optB88-vdW run on CdFPPb (space group P4/nmm) finished: lowest optical phonon frequency at Γ (imaginary shown as negative) = 24.35 cm^-1
SevenNet-l3i5 (machine-learned potential) run on H2InKO2 (space group Amm2) finished: lowest optical phonon frequency at Γ (imaginary shown as negative) = -349.0 cm^-1
DFT-PBE run on MoSTe, sheet, +2% biaxial strain in its plane finished: lowest optical phonon frequency at Γ (imaginary shown as negative) = 156.1 cm^-1
DFT (LDA) run on OP2Se2 (space group P4/nmm) finished: lowest optical phonon frequency at Γ (imaginary shown as negative) = -367.8 cm^-1
DFT-PBEsol run on Ag2Sb (space group R-3m) finished: lowest optical phonon frequency at Γ (imaginary shown as negative) = 50.01 cm^-1
MACE-MPA-0 (machine-learned potential) run on O6PbSnSr2 (space group Fm-3m) finished: lowest optical phonon frequency at Γ (imaginary shown as negative) = -193.3 cm^-1
PET-OMat-S (machine-learned potential) run on TiNbCo4 (space group R-3m) finished: lowest optical phonon frequency at Γ (imaginary shown as negative) = 38.76 cm^-1
MACE-MPA-0 (machine-learned potential) run on ordered Co2Ti0.5Zr0.5Si2 (space group C2/m) finished: lowest optical phonon frequency at Γ (imaginary shown as negative) = 108.7 cm^-1
PW91 run on BiGeSbSe4 (space group I-4m2) finished: lowest optical phonon frequency at Γ (imaginary shown as negative) = -107.9 cm^-1
SevenNet-0 (machine-learned potential) run on wurtzite indium(III) phosphide (space group P6_3mc) finished: lowest optical phonon frequency at Γ (imaginary shown as negative) = 70.01 cm^-1
rev-vdW-DF2 run on Li2AgAl (space group F-43m), on the lattice of Li2AgSn finished: lowest optical phonon frequency at Γ (imaginary shown as negative) = 125.6 cm^-1
DFT-r2SCAN run on Mo2Zr Laves phase, +1.6% (001) biaxial strain, out-of-plane dimension fixed finished: lowest optical phonon frequency at Γ (imaginary shown as negative) = 161.0 cm^-1